reaction of adsorbed Ta(NH2)Cl with adsorbed H to form adsorbed Ta(NH2) and HCl on the N-terminated (10-11) surface of ε-TaN by harmonic transition-state theory on RPBE//rev-vdW-DF2 (remark: freeing the products takes more than this barrier; only an estimate, as no saddle converged; a reactant or product has no intact minimum) => log10 of the forward rate constant in s⁻¹ at 200 °C, per site at unit coverages -19.2, log10 of the forward rate constant in s⁻¹ at 300 °C, per site at unit coverages -13.5, log10 of the forward rate constant in s⁻¹ at 400 °C, per site at unit coverages -9.5
reaction MoH2Cp2(g) + 4 CH3CH2OH(g) → Mo(s) + 4 CH3CHO(g) + 5 C2H4(g) by RPBE//rev-vdW-DF2 (remark: this method missed its lab check, putting depositions too far uphill) => electronic energy change of the reaction, ΔE 2.10 eV, reaction Gibbs energy at 200 °C with all gaseous species at partial pressures of 1 bar -1.74 eV, reaction Gibbs energy at 300 °C with all gaseous species at partial pressures of 1 bar -2.45 eV, reaction Gibbs energy at 400 °C with all gaseous species at partial pressures of 1 bar -3.16 eV
cubic GaP, Zr atom occupying a Ga lattice site, optimal growth conditions for doping, Zr at -2.99 eV and Ga at -0.91 eV on a chemical-potential scale where the pure elements are 0 by r²SCAN with HSE06 band edges (remark: not checked against measurements) => defect formation energy at the valence band maximum (q = +1) 1.58 eV, defect formation energy at the valence band maximum (q = 0) 2.91 eV, defect formation energy at the valence band maximum (q = -1) 4.83 eV, formation energy ΔEf with the Fermi level at the center of the bandgap 2.71 eV
TiSi (Pnma, No. 62), Ti on Si's site paired with one Si vacancy by PBEsol + transition-state theory with r²SCAN vibrations (remark: the same calculation in r2SCAN missed its lab check on diffusion in compounds) => base-10 logarithm of the b-axis defect diffusivity in cm²/s at 300 °C -14.8
hydroxylated cubic bixbyite In2O3(111) at a bridging OH coverage of 3.4 per nm², band of the O-H stretch of OH bonded to three In (3 modes per cell) at the reacting site before the step O-H* + HfCl4 → O-HfCl3* + HCl, simulation cell of 1.8 nm² by DFT (PBEsol) (remark: not checked against measurements) => infrared intensity I⊥ (per cell, field perpendicular to the surface plane) 51 km/mol
reaction Cu(Cp)* → Cu(cyclo[CCHCHCHCH])* + H* on Al-terminated θ-CuAl2(001) by harmonic transition-state theory on r²SCAN+rVV10//rev-vdW-DF2 (remark: the same calculation in rev-vdW-DF2 missed its lab check on barriers) => log10 of the forward rate constant in s⁻¹ at 200 °C -0.8, log10 of the forward rate constant in s⁻¹ at 300 °C 1.4, log10 of the forward rate constant in s⁻¹ at 400 °C 3.0, log10 of the reverse reaction rate per site in s⁻¹ at unit coverages and 300 °C 1.7
B interstitial in the (131) twin boundary of TiSi2 with the C54 structure, most stable interstitial site, one solute atom per 0.73 nm², with a the shortest axis and c the longest by DFT (r2SCAN) (remark: not checked against measurements) => solute segregation energy from a bulk interstitial position in TiSi2 (negative for binding) -0.32 eV
gaseous Ni(OAc)2, name: bis(acetato)nickel by binary-encounter-Bethe (BEB) theory on Hartree-Fock orbitals with an ωB97M-V threshold (remark: not checked against measurements; Hartree-Fock's electronic state may differ from DFT's; a ground state's spin is unsure) => total cross section for ionization by electron impact at 100 eV 16.0 Å², total cross section for ionization by electron impact at 200 eV 14.0 Å², total cross section for ionization by electron impact at 500 eV 9.01 Å², total cross section for ionization by electron impact at 1000 eV 5.69 Å²